Calculations on Cl_O (2-fold site) in CaBa3Ge2O8 (space group P-3m1, No. 164) (1 in 16) with GW (G₀W₀@r²SCAN) yield a calculated ε(lowest unoccupied) − ε(highest occupied) of 2.601 eV.
Calculations on MoHgO4 (space group C2/c, No. 15) with PBEsol yield a calculated widest DOS gap near the Fermi level EF of 2.123 eV and a calculated ε(lowest unoccupied) − ε(highest occupied) of 2.123 eV.